Q: What does RPBE give for the (110) ZnCu<sub>2</sub>Zr surface (Fm-3m, cubic)?
A: The hydrogen adsorption energy calculated with the RPBE functional is -0.782 eV, the E<sub>ads</sub> of CO (RPBE) is -2.10 eV and the RPBE adsorption energy of H relative to that of CO is 1.32 eV.

Task: estimate the r²SCAN+rVV10 result for UNaCl<sub>6</sub> (P-31c, trigonal).
Answer: average volume per atom 28.9 Å^3/atom

Task: estimate the r²SCAN result for Tb2Rh3Ge (R-3m) (remark: 4f moments left out).
Answer: magnetic moment 0.00 μ_B/atom

Q: What does r²SCAN+rVV10 give for PbTlRh<sub>3</sub>S<sub>2</sub> (R-3m, rhombohedral)?
A: The shear modulus G is 49 GPa and the Young's modulus is 128 GPa.

Q: What does r²SCAN give for Al<sub>3</sub>Mn<sub>4</sub>Ti<sub>2</sub> (I4/mmm, tetragonal)?
A: The average volume per atom is 14.7 Å^3/atom.

Q: What does r²SCAN give for Nb<sub>7</sub>B<sub>6</sub>C<sub>3</sub> (Cmmm, orthorhombic)?
A: The magnetic moment is 0.00 μ_B/atom.

Q: What does r²SCAN+U give for Ba7PbCu24O32 (Fmmm)?
A: The average volume per atom is 14.8 Å^3/atom.

Q: What does r²SCAN+rVV10 give for GaZn<sub>2</sub>AgSe<sub>4</sub> (I-42m, tetragonal)?
A: The formation energy per atom is -0.66 eV/atom.

Q: What does GGA-PBEsol give for ReW<sub>3</sub> (Fm-3m, cubic)?
A: The shear modulus G is 160 GPa and the Young's modulus is 415 GPa.

Task: estimate the r²SCAN result for the (110) AuCu<sub>7</sub> surface (Fm-3m, cubic).
Answer: vacuum work function 4.59 eV

Q: What does r²SCAN give for the (001) Ru<sub>6</sub>Ta<sub>5</sub>Li surface (Immm, orthorhombic)?
A: The surface energy per unit area is 2.42 J/m2.

Q: What does r²SCAN+rVV10 give for the (100) Ni<sub>3</sub>Hf surface (Pmmn, orthorhombic) (spin polarisation off)?
A: The surface energy per unit area is 2.64 J/m2.

Q: What does r²SCAN give for a F interstitial defect in Mg<sub>15</sub>Th (P-6m2, hexagonal)?
A: The binding energy for single-F insertion is 4.65 eV, the excess volume of the cell with one added F atom over the pristine cell is 8.2 Å3 and the total magnetic moment of the cell with one extra F atom relative to the pristine cell is 0.00 μB.

Q: What does r²SCAN give for the (11-20) IrNi<sub>3</sub>La<sub>2</sub> surface (R-3m, rhombohedral) (spin polarisation off) (remark: perhaps lowered by a distortion)?
A: The surface energy per unit area is 1.23 J/m2.

Task: estimate the r²SCAN result for a neutral missing Y atom in Pt<sub>2</sub>Y<sub>7</sub>Se<sub>2</sub> (Imm2, orthorhombic).
Answer: M<sub>tot</sub>(with vacancy) − M<sub>tot</sub>(pristine) 0.56 μB

Task: estimate the the study of a defect (r²SCAN, against HSE06's band edges) result for interstitial N in inverse spinel Zn2SnO4 (Imma).
Answer: defect formation energy at mid-gap under the most favorable growth conditions 4.97 eV and interstitial formation energy at mid-gap (elemental reference) 3.94 eV